DFT results

Formula & Symmetry & Case & Functional & Remark & Result \\
\hline
actinium(III) chloride (AcCl$_{3}$) & P6$_{3}$/m & Cu interstitial, in the growth that favours it most & r2SCAN+rVV10 with HSE06 band edges & further charges may be stable & formation energy with the Fermi level at midgap 1.27 eV \\
Zn5TeSe4 & I-4m2 & Zn vacancy, site 4e at 0 0 0.19, in the growth that favours it most & r2SCAN with HSE06 band edges & further charges may be stable & E$_{f}$(q = +2, E$_{F}$ = E$_{VBM}$) 1.88 eV; E$_{f}$(q = -1, E$_{F}$ = E$_{VBM}$) 1.94 eV; E$_{f}$(q = -2, E$_{F}$ = E$_{VBM}$) 3.13 eV \\
TiGa$_{2}$(001) surface & I4$_{1}$/amd & top layer Ga, then Ti & r²SCAN & - & direction-averaged surface stress (tensile positive) 2.6 N/m \\
NaZr$_{2}$AsTe$_{2}$(01-12) surface & R-3m & top layer Te, then Zr & r2SCAN+rVV10 & - & E$_{vac}$ − E$_{F}$ 4.25 eV \\